DFT results

linear response in PBEsol gives Ga2Pt3Sr [#191] a dimensionless e-ph coupling constant of 0.28.
linear response in PBEsol predicts that Cu3Ca4H12 [#229] has a dimensionless e-ph coupling constant of 0.37.
linear response in PBEsol predicts that BiRhMg [#216] has a dimensionless e-ph coupling constant of 0.52.
linear response in PBEsol gives MoTi [#74] a dimensionless e-ph coupling constant of 0.72.